Calculated properties

crystal, space group, case, theory, result
TaCuGe2, P4/nmm, -, r2SCAN+SOC, D(E) averaged from about 0.4 eV below to about 0.4 eV above E_F 0.246 states/eV per atom
fluorite-type AuIn₂, -, -, DFT (r2SCAN), D(E) averaged from about 0.4 eV below to about 0.4 eV above E_F 0.306 states/eV per atom
Ti₂SiMoC₄, "P3m1, #156", -, HSE12, D(E) averaged from about 0.4 eV below to about 0.4 eV above E_F 0.242 states/eV per atom
La₂Cu₂Ga, "C2/m, #12", -, DFT (r2SCAN), D(E) averaged from about 0.4 eV below to about 0.4 eV above E_F 0.804 states/eV per atom
MgPd₂Zn, "I4/mmm, #139", "neutral Pd vacancy, 32-atom cell", MS0, D(E) averaged from about 0.4 eV below to about 0.4 eV above E_F 0.262 states/eV per atom
MgYNiCu, "F-43m, #216", "Cd substituting for Mg, 1 in 8", hybrid DFT (HSE06), D(E) averaged from about 0.4 eV below to about 0.4 eV above E_F 0.549 states/eV per atom
IrCu₂Al₉, "P4/mmm, #123", -, HISS, D(E) averaged from about 0.4 eV below to about 0.4 eV above E_F 0.253 states/eV per atom
Ta₄NbMo, "P4/mmm, #123", -, vdW-DF, D(E) averaged from about 0.4 eV below to about 0.4 eV above E_F 1.157 states/eV per atom
Ca3MgN, Pm-3m, -, HISS, D(E) averaged from about 0.4 eV below to about 0.4 eV above E_F 0.470 states/eV per atom
Co₃Ni₅, "P2/m, #10", -, DFT (PBEsol), D(E) averaged from about 0.4 eV below to about 0.4 eV above E_F 1.172 states/eV per atom; spin polarisation near the Fermi level -65.73 %; maximum spin magnetic moment on a single atom 1.716 μB
TiTa₃Co₈, "P-4m2, #115", "neutral Ta vacancy (next to 12 Co and 4 Ta), 24-atom cell", DFT (PBEsol), D(E) averaged from about 0.4 eV below to about 0.4 eV above E_F 1.421 states/eV per atom; spin polarisation near the Fermi level -4.68 %; cell spin magnetic moment 1.786 μB; maximum spin magnetic moment on a single atom 0.138 μB
Pt₄Zn₃Ga, "C2/m, #12", "Al substituting for Ga, 1 in 4", DFT (PBEsol), D(E) averaged from about 0.4 eV below to about 0.4 eV above E_F 0.217 states/eV per atom
Pd₃AuP₈, "R-3, #148", "neutral Au on the Pd site, 24-atom cell", DFT (PBEsol), D(E) averaged from about 0.4 eV below to about 0.4 eV above E_F 0.400 states/eV per atom
La₃Y₂ScTe₆, "C2/m, #12", "neutral Te on the Y site, 36-atom cell", hybrid DFT (HSE06), D(E) averaged from about 0.4 eV below to about 0.4 eV above E_F 0.464 states/eV per atom
Mg₂Y₃, "P4/mmm, #123", -, r2SCAN+SOC, D(E) averaged from about 0.4 eV below to about 0.4 eV above E_F 1.143 states/eV per atom
MgCuP, P63/mmc, "Ga substituting for Mg, 5.56% Ga", r2SCAN+D3(BJ), D(E) averaged from about 0.4 eV below to about 0.4 eV above E_F 0.086 states/eV per atom